First-principles data

Mo(CO)6 adsorbed on a full inhibitor layer of 2,2,6,6-tetramethyl-3,5-heptanedione (enol) (bound by Hthd + OH* → C11H19O2* + H2O; 1.4 per nm²), less one molecule per cell, on amorphous SiO2 with 4.1 OH/nm² (1.45 nm² cell, gas at 10 Pa) was studied in transition-state theory on rev-vdW-DF2//r2SCAN+rVV10 (remark: not checked against measurements; one patch of a glass that a learned potential made; the slab has a lower form; with estimated vibrations), where its log10 of the equilibrium fractional coverage by the intact molecule, ignoring reactions (250 °C) equals -6.6. Dichlorobis(cyclopentadienyl)hafnium adsorbed on a full inhibitor layer of aniline (bound by aniline + OH* → C6H6N* + H2O; 4.2 per nm²), less one molecule per cell, on amorphous HfO2 with 6.7 OH per nm² (1.19 nm² cell, gas at 10 Pa) was studied in transition-state theory on r2SCAN+rVV10 (remark: not checked against measurements; one patch of a glass that a learned potential made; with estimated vibrations), where its log10 of the equilibrium fractional coverage by the intact molecule, ignoring reactions (250 °C) equals -5.9. HfCl4 adsorbed on a full inhibitor layer of benzenethiol (bound by PhSH → C6H5* + S* + ½ H2; 1.9 per nm²), less one molecule per cell, on bare ruthenium(0001) (1.57 nm² cell, gas at 10 Pa) was studied in transition-state theory on r2SCAN+rVV10 (remark: not checked against measurements; with estimated vibrations), where its log10 of the equilibrium fractional coverage by the intact molecule, ignoring reactions (250 °C) equals 0.0. Within transition-state theory on optB88-vdW//r2SCAN+rVV10, MoCl5 adsorbed on a full inhibitor layer of acetic acid (bound by AcOH → C2H3O2* + ½ H2; 7.4 per nm²), less one molecule per cell, on bare tungsten(110) (1.48 nm² cell, gas at 10 Pa) (remark: not checked against measurements; each molecule is taken to wait as the bound ion; the adsorbed precursor is ionized, so this holds only at about one per cell; with estimated vibrations) is found to have a log10 of the equilibrium fractional coverage by the intact molecule, ignoring reactions (400 °C) of -0.2. Within transition-state theory on ωB97M-V//r2SCAN+rVV10, HfCl4 adsorbed on a full inhibitor layer of methanesulfonic acid (bound by MeSO3H + NH2* → CH3SO3* + NH3; 3.4 per nm²) on amorphous Si3N4 film surface with NH2 and NH site densities of 4.3 and 4.3 nm⁻², respectively (1.16 nm² cell, gas at 10 Pa) (remark: not checked against measurements; one patch of a glass that a learned potential made; the slab has a lower form; with estimated vibrations) is found to have a log10 of the equilibrium fractional coverage by the intact molecule, ignoring reactions (250 °C) of 0.0. Within transition-state theory on r2SCAN+rVV10, MoO2Cl2 adsorbed on a full inhibitor layer of 1,2,4-triazole (bound by triazole + OH* → C2H2N3* + H2O; 2.7 per nm²), less one molecule per cell, on amorphous Al2O3 with 7.2 OH per nm² (1.11 nm² cell, gas at 10 Pa) (remark: not checked against measurements; one patch of a glass that a learned potential made; the slab has a lower form; with estimated vibrations) is found to have a log10 of the equilibrium fractional coverage by the intact molecule, ignoring reactions (400 °C) of -2.2. HfCl4 adsorbed on a full inhibitor layer of butyl(dimethylamino)dimethylsilane (bound by SiMe2(nBu)(NMe2) → SiC8H20N* + ½ H2; 1.3 per nm²), less one molecule per cell, on bare copper(111) (1.48 nm² cell, gas at 10 Pa) was studied in transition-state theory on rev-vdW-DF2//r2SCAN+rVV10 (remark: not checked against measurements; with estimated vibrations), where its log10 of the equilibrium fractional coverage by the intact molecule, ignoring reactions (250 °C) equals -3.2. Within transition-state theory on optB88-vdW//r2SCAN+rVV10, tricarbonyl(trimethylenemethane)ruthenium adsorbed on a full inhibitor layer of (dimethylamino)trimethylsilane (bound by SiMe3(NMe2) + H* → SiC3H9* + C2H7N; 2.8 per nm²) on Cu2O(100) with 5.6 bridging OH/nm² (model of native copper oxide) (1.43 nm² cell, gas at 10 Pa) (remark: not checked against measurements; with estimated vibrations) is found to have a log10 of the equilibrium fractional coverage by the intact molecule, ignoring reactions (250 °C) of -10.1. Mo(CO)6 adsorbed on TiN(111) surface with a full O monolayer at bulk-continuation N sites, one in three O present as O-H (0.93 nm² cell, gas at 10 Pa) was studied in transition-state theory on rev-vdW-DF2//r2SCAN+rVV10 (remark: not checked against measurements), where its log10 of the equilibrium fractional coverage by the intact molecule, ignoring reactions (250 °C) equals -9.4. Within transition-state theory on rev-vdW-DF2//r2SCAN+rVV10, bis(tert-butylimido)bis(dimethylamido)molybdenum adsorbed on a full inhibitor layer of butanethiol (bound by BuSH → C4H9S* + ½ H2; 5.9 per nm²), less one molecule per cell, on bare Mo(110) (1.54 nm² cell, gas at 10 Pa) (remark: not checked against measurements; its electronic state is in doubt; with estimated vibrations) is found to have a log10 of the equilibrium fractional coverage by the intact molecule, ignoring reactions (250 °C) of -10.2. Within transition-state theory on rev-vdW-DF2//r2SCAN+rVV10, bis(2,4-dimethylpentadienyl)ruthenium adsorbed on hydroxylated m-ZrO2(-111) with 4.5 bridging OH/nm² (1.33 nm² cell, gas at 10 Pa) (remark: not checked against measurements) is found to have a log10 of the equilibrium fractional coverage by the intact molecule, ignoring reactions (250 °C) of -6.2.